{"compound": "amorphous oxide of In and Zn in the atomic ratio 5:1", "system": "In atom (bonded to 6 O; 3.54 Å from the defect) at interstitial H (charge +1; as a hydroxyl; nearest metals In at 2.6 Å, In at 2.7 Å, In at 2.9 Å, In at 3.0 Å and In at 3.2 Å)", "method": "r2SCAN meta-GGA", "remark": "such values missed their lab check, which had only other elements; a learned potential made the glass", "¹¹⁵In nuclear quadrupole coupling constant (C_Q) [MHz]": 227, "quadrupolar asymmetry parameter η_Q": 0.27}
{"compound": "the gas-phase reaction CFCl3 → CFCl2 + Cl", "method": "CCSD(T)//PBE0-D3(BJ)", "bond dissociation enthalpy at 298 K [kJ/mol]": 309.3}
{"compound": "molybdenum disilicide", "system": "[1-11] step on the (110) surface, C11b structure, unreconstructed, one layer high, from the vicinal (3 2 -1) surface with terraces 9.8 Å wide, lowest-energy edge termination in PBEsol at midway chemical potentials, whose least coordinated atom is Si with 5 neighbours, stoichiometric, mean over the Si atoms with 8 neighbours within 3.13 Å", "method": "DFT (PBEsol)", "displacement u_⊥ from the bulk lattice site (normal to the vicinal plane, positive outwards) [angstrom]": -0.03, "average change from bulk in the lengths of bonds to neighboring atoms [%]": -0.5}
{"compound": "beta-gallium oxide", "system": "F–Mg defect pair (F_O–Mg_Ga), in its lowest form at each charge", "method": "HSEsol", "remark": "not checked against measurements", "(+/0) CTL above the VBM [eV]": 0.41, "dε(+1/0)/dP, referenced to the VBM [meV/GPa]": -7, "pressure coefficient of the energy separation from the (+1/0) level up to the CBM [meV/GPa]": 51}
{"compound": "fragmentation of surface-bound SiH2N(C(CH3)(NCH(CH3)2))(CH(CH3)2) into the adsorbates N,N'-diisopropylacetamidinate and SiH2 on the cobalt/silicon-terminated (110) face of CoSi2", "system": "iPr-amd: N,N'-diisopropylacetamidinate", "method": "RPBE//rev-vdW-DF2", "remark": "the barrier may be too low, as DFT didn't follow the whole path", "transition-state energy relative to the adsorbed reactant [eV]": 0.50}
{"compound": "a-InGaZnO4 at a low density of 5.53 g/cm³", "system": "O atom (bonded to 1 Ga and 2 Zn; to 1 In, 1 Ga and 2 Zn without the defect; 2.61 Å from the defect) at an O vacancy holding one H (charge -1; as H on metal; the missing O was bonded to 1 Ga and 2 Zn; nearest metals Ga at 1.8 Å, Zn at 2.1 Å, Zn at 2.6 Å, In at 2.9 Å and Ga at 3.1 Å)", "method": "LAK on r2SCAN geometries", "remark": "such values missed their lab check; a learned potential made the glass; the structure isn't a minimum in HSE06; it may ionize in a larger cell; metals trap two of the electrons, and in HSE06 such forms are almost never as stable as charge +1; includes a lasting rearrangement of the glass", "nuclear quadrupole coupling constant C_Q of ¹⁷O [MHz]": 4.02}
{"compound": "amorphous Si44N62H26 (a model of SiN:H at 20 at.% H concentration)", "system": "one Kr atom, at one cell's lowest site, centred 2.78 Å from the nearest atom of the undisturbed glass, closest contact Kr to H 2.79 Å", "method": "r2SCAN on r2SCAN+rVV10 geometries", "remark": "not checked against measurements; the glass is a bond-switching model", "incorporation energy relative to the isolated gas species (negative if bound) [eV]": -0.12}
{"compound": "O vacancy in an a-HfO2 stack contacted on both sides by Ti3AlC(001) electrodes", "system": "1.8 Å from the electrode's outer plane at interface 1, at a site bonded to 1 Al + 2 Hf, 7.2×10¹³ per cm²", "method": "HSE06 hybrid DFT", "remark": "one site in one model; run without spin", "change in the electrode's Bader electron count caused by the defect": 1.03}
{"compound": "surface-fluorinated α-Al2O3(0001), 15.3 F nm⁻²", "system": "ligand transfer F* + Zn(CH3)2 → CH3* + ZnF(CH3), which hands CH3 to a top Al atom (originally bonded to 3 O and 3 F), 1.37 nm² cell", "method": "ωB97M-V//r2SCAN+rVV10", "remark": "not checked against measurements", "pre-reaction adsorption energy, negative for a bound state [eV]": -0.30, "reaction energy from the separated reactants to the separated products, in the surface's lowest form found [eV]": 1.80}
{"compound": "non-crystalline SiO2 with 4.1 surface OH groups per square nanometer", "system": "reaction [C2H2O2]H* + RuO4 → [C2H2O2]ORuO2(OH)* at a full inhibitor layer of acetic acid (bound by AcOH + OH* → C2H3O2* + H2O; 3.4 per nm²), 1.45 nm² cell, gas at 10 Pa", "method": "transition-state theory on optB88-vdW//r2SCAN+rVV10", "remark": "not checked against measurements; one patch of a glass that a learned potential made; the slab has a lower form; with estimated vibrations", "Arrhenius activation energy E_a with the adsorbed state as initial state, T = 250 °C [eV]": 1.32, "log10 of the rate constant from the adsorbed state in s⁻¹ at 250 °C": -1.5, "log10 of the back-reaction rate constant in s⁻¹ at 250 °C": -3.5, "log10 of the reaction probability at 250 °C": -11.9}
{"compound": "Ca2SnGe2", "space_group": "P4/mbm", "system": "r2SCAN structure", "method": "r2SCAN+SOC + Boltzmann transport with a constant mean free path", "remark": "not checked against measurements", "[ρ(B) − ρ(0)]/ρ(0) (orbital, B ⊥ J, mean of three axes, Bλ = 100 T nm) [%]": 2.9, "[ρ(B) − ρ(0)]/ρ(0) (orbital, B ⊥ J, mean of three axes, Bλ = 1000 T nm) [%]": 56, "longitudinal orbital MR (three-axis average, field × mean free path = 100 T nm) [%]": 0.61, "longitudinal orbital MR (three-axis average, field × mean free path = 1000 T nm) [%]": 11}
{"compound": "I-covered Cu(100) at a coverage of 11.8 I atoms/nm², starting from the clean surface", "system": "1.01 nm² cell", "method": "r2SCAN+rVV10", "remark": "a rebuilt layer, which a real surface needn't reach", "broken backbonds per supercell": 21}
{"compound": "gaseous [Ge(OH)2]2", "method": "PBE0-D3(BJ)", "closest Ge-O separation between the central atom and its ligands [angstrom]": 1.786, "d_max(Ge-O), center to ligand [angstrom]": 2.040, "central Ge atomic charge from intrinsic atomic orbitals [e]": 0.82, "Bader partial charge on the Ge centre [e]": 1.33, "through-space distance between the two central atoms [angstrom]": 3.120}
{"compound": "gas-phase reaction Hf(NEtMe)4 → HfH(NEtMe)3 + MeN=CHMe", "method": "transition-state theory on ωB97M-V//PBE0-D3(BJ)", "remark": "not checked against measurements; the saddle lies below the separated products", "lg(k∞/s⁻¹) at T = 200 °C": -5.2, "lg(k∞/s⁻¹) at T = 300 °C": -2.0, "lg(k∞/s⁻¹) at T = 400 °C": 0.3}
{"compound": "rutile-type TiO2 with 1 Ca and 2 Ta substituted on the Ti sublattice per 16-formula-unit cell", "system": "lowest arrangement found, stress-free, space group P1, the ideal rutile cell's axes a ≤ b, single domain at 0 K and fixed strain", "method": "DFT (PBEsol)", "remark": "the same calculation in r2SCAN+rVV10 missed its lab check; the rutile cell can't hold a distortion that may lower it; functionals disagree on how polar it is; the cell is polar, so this may be a frozen ferroelectric's response; undoped rutile TiO2 comes out much too soft", "lowest principal static dielectric constant": 125, "second-largest eigenvalue of the total (electronic + ionic) dielectric tensor": 152, "ε_static (largest eigenvalue)": 308}
{"compound": "bare TiN(100) surface", "system": "reaction Ru(tmm)(CO)3 → Ru(tmm)(CO)2* + CO* (Ru(tmm)(CO)3 = tricarbonyl(trimethylenemethane)ruthenium) at a full inhibitor layer of hexafluoroacetylacetone (enol) (bound by Hhfac → C5HO2F6* + ½ H2; 2.8 per nm²), less one molecule per cell,, 1.78 nm² cell, gas at 10 Pa", "method": "transition-state theory on optB88-vdW//r2SCAN+rVV10", "remark": "not checked against measurements; its electronic state is in doubt; the inhibitors move aside, over an unknown barrier; the product can fall back, so it assumes a further step that takes 1 s; with estimated vibrations", "log10 of net reaction events per site per second at 150 °C, disregarding competing reactions": -17.7, "log10 of net reaction events per site per second at 250 °C, disregarding competing reactions": -16.9, "log10 of net reaction events per site per second at 350 °C, disregarding competing reactions": -16.3}
{"compound": "wurtzite aluminum nitride", "space_group": "P6_3mc", "system": "In atom occupying an Al lattice site (In_Al), neutral, 1e20 defects/cm³", "method": "HSE06 (partly with r2SCAN force constants) + T-matrix and Boltzmann transport", "remark": "the same calculation in r2SCAN missed its lab check", "average phonon-defect scattering rate at 2 THz due to the mass difference only [ns⁻¹]": 1.7, "average phonon-defect scattering rate at 3 THz due to the mass difference only [ns⁻¹]": 15, "average phonon-defect scattering rate at 4 THz due to the mass difference only [ns⁻¹]": 130, "average phonon-defect scattering rate at 6 THz due to the mass difference only [ns⁻¹]": 150, "average phonon-defect scattering rate at 8 THz due to the mass difference only [ns⁻¹]": 60, "average phonon-defect scattering rate at 12 THz due to the mass difference only [ns⁻¹]": 68}
{"compound": "HfO2-on-SiO2 dielectric stack on the (001) surface of silicon", "system": "mean line of the regular O atoms inside the amorphous HfO2 in a stack", "method": "PBEsol on HSE06 geometries", "remark": "one small model of the interface", "σ of the initial-state O 1s core-level shifts over atoms [eV]": 0.23}
{"compound": "reactant complex of the gas-phase oxidative addition Ru(tmm)(CO)2 + HI → RuH(tmm)I(CO)2", "system": "singlet; tmm: trimethylenemethane", "method": "ωB97M-V//ωB97X-D3(BJ)", "remark": "not checked against measurements", "enthalpy at 298 K with respect to the infinitely separated reactants [kJ/mol]": -78.6}
{"compound": "polar orthorhombic (Pca21) Hf0.5Zr0.5O2 with Ge on 6.25% of the cation sites", "system": "clamped to the polar phase's (001) plane at +1% biaxial strain, in its own lowest orientation, one quasi-random Hf15Zr15Ge2O64 cell", "method": "DFT-LDA", "remark": "not checked against measurements", "theoretical E_gap (counting any defect levels) [eV]": 3.8}
{"compound": "ruthenium", "space_group": "P6_3/mmc", "system": "brittle cleavage on a (0001) plane containing an interstitial carbon layer, 3.95 C per nm² or 1 per 4 primitive cells of the plane, neutral cell, cut between atomic planes 2.13 Å apart", "method": "r2SCAN meta-GGA", "rigid-body separation energy E_sep at a crack opening of 0.25 Å [J/m^2]": 0.464, "rigid-body separation energy E_sep at a crack opening of 0.45 Å [J/m^2]": 1.197, "rigid-body separation energy E_sep at a crack opening of 0.54 Å [J/m^2]": 1.557, "rigid-body separation energy E_sep at a crack opening of 0.65 Å [J/m^2]": 1.996, "rigid-body separation energy E_sep at a crack opening of 0.9 Å [J/m^2]": 2.920, "rigid-body separation energy E_sep at a crack opening of 1.4 Å [J/m^2]": 4.248}
{"compound": "gas-phase silylation Ir(Me-amd)(CO)2 + SiH4 → Ir(SiH3)(CO)2 + HMe-amd", "system": "HMe-amd: N,N'-dimethylacetamidine, Me-amd: N,N'-dimethylacetamidinate", "method": "ωB97X-D3(BJ)", "entropy of reaction at 298 K and 1 bar [J/(mol K)]": 45.1, "ΣZPE(products) − ΣZPE(reactants) [kJ/mol]": 9.5}
{"compound": "amorphous TiO2 with 4.1 OH per nm²", "system": "reaction O-H* + HfCpCl3 → O-HfCl3* + CpH (HfCpCl3 = trichloro(cyclopentadienyl)hafnium), 1.46 nm² cell", "method": "r2SCAN+rVV10", "remark": "not checked against measurements; one patch of a glass that a learned potential made", "reaction energy from the separated reactants to the adsorbed products [eV]": -1.11, "ΔE, separated reactants → separated products [eV]": -0.47, "desorption energy E_des of the gas-phase product [eV]": 0.64}
{"compound": "tantalum", "space_group": "Im-3m", "system": "freestanding 3.04 nm (110) film, 13 atomic layers, 300 K, current along [1-1-1]", "method": "r2SCAN meta-GGA", "remark": "not checked against measurements; a lower magnetic state may have been missed", "conductance per unit width in the ballistic limit [G₀/nm]": 53.5, "ballistic conductance per unit area [×10¹⁵ S/m²]": 1.36, "area-normalized ballistic conductance relative to bulk": 0.799, "conductivity ratio σ/σ_bulk assuming equal, constant relaxation times": 0.667}
{"compound": "third transition state in the aqueous cleavage of the Si-H bond of Si(GeH3)2(SiH3)-H (a cluster model of SiGe) by OH⁻", "system": "3 further explicit waters, etchant at 1 mol/L, associative path; at this point: H transfer", "method": "ωB97M-V/SMD//B3LYP-D4", "net atomic charge of the silicon centre from intrinsic atomic orbitals [e]": 0.60, "intrinsic atomic orbital (IAO) charge of the departing hydrogen [e]": -0.45}
{"compound": "a free-standing (100) film of 8 cation layers cut from tetragonal (P42/nmc) ZrO2", "system": "indexed on a 3.6 × 3.6 × 5.2 Å cell, with 3 HCl taken up on each face per 37 Å² cell", "method": "LDA on r2SCAN+rVV10 geometries", "remark": "not checked against measurements; some molecules are loosely bound and turn easily; sensitive to the arrangement of H", "magnitude of the vacuum-level step across the film [eV]": 0.00}
{"compound": "MgO", "space_group": "Fm-3m", "system": "Li on Mg's site, charge -1, no free-carrier scattering", "method": "r2SCAN + T-matrix and Boltzmann transport", "remark": "this method missed its lab check on dopants that give free carriers; the defect's scattering is probably a little low", "300 K lattice thermal conductivity at a defect density of 1E17 cm-3 [W/m·K]": 53.8, "lattice component of the thermal conductivity at 300 K with 1 × 10¹⁸ defects per cm³ [W/m·K]": 53.7, "κ_L at 300 K with 1 × 10¹⁹ defects/cm³ [W/m·K]": 53.2, "k_ph (300 K, defect conc. 1e20 cm⁻³) [W/m·K]": 49.2, "phonon thermal conductivity at 300 K and a defect density of 1 × 10²¹ cm⁻³ [W/m·K]": 34.3}
{"compound": "monoclinic HfO2(-111) with hydroxyl coverages of 2.3 OH/nm² (terminal) and 2.3 OH/nm² (bridging)", "system": "reaction O-H* + Hf(OMe)4 → O-Hf(OMe)3* + MeOH (first ligand exchange), 1.31 nm² cell", "method": "RPBE//r2SCAN+rVV10", "remark": "r2SCAN+rVV10 missed its lab check on barriers; a higher saddle may lie on the way", "activation barrier relative to the adsorbed state [eV]": 0.62, "ΔE_TS with reactants at infinite separation as reference [eV]": -0.51, "reverse activation energy from the adsorbed products [eV]": 0.12, "overall energy barrier including desorption (largest rise from any state to a later one) [eV]": 0.68}
{"compound": "Si(100)-(2×1), with one OH and one H on each dimer, and every OH on the same side of the row", "system": "reaction Si-H* + MoO2Cl2 → Si-(MoO2Cl2·H)*, 1.18 nm² cell", "method": "HSE06-D3(BJ)//r2SCAN+rVV10", "remark": "not checked against measurements", "reaction energy from the separated reactants to the adsorbed products [eV]": -0.99}
{"compound": "free-standing Hf0.5Zr0.5O2 slab (parent phase: polar orthorhombic Pca21, orientation: (111), cation layers: 5)", "system": "polar axis c, Hf and Zr in alternate planes, with 2 H2O taken up on each face per 45 Å² cell", "method": "r2SCAN on r2SCAN+rVV10 geometries", "remark": "the same calculation in r2SCAN+rVV10 missed its lab check; includes the effect of the field from its faces' net charge", "integral adsorption energy per H2O, starting from the uncovered film (negative for exothermic uptake) [eV]": -1.375}
{"compound": "adsorbate-free Mo(110)", "system": "Cl atom (in ClMo; bonded to Mo) of reacted MoCl5 (split into ClMo (on Mo) and 4 × Cl (on Mo)), coverage 0.89 per nm²", "method": "r2SCAN ΔSCF on r2SCAN+rVV10 geometries", "remark": "its lab check passed, but had no case like this; other products may be lower; a charge-transfer final state, so the main line may lie higher", "E_B(Cl 2p3/2) (E_F = 0, calibrated to one experimental line) [eV]": 197.90}
{"compound": "single Zn atom on unsupported single-vacancy (SV) graphene, one C removed and the 3 vacancy-edge atoms exchanged for N", "system": "where it lands, in a periodic sheet of 71 atoms", "method": "r2SCAN+rVV10", "work function of the face carrying the atom [eV]": 4.21}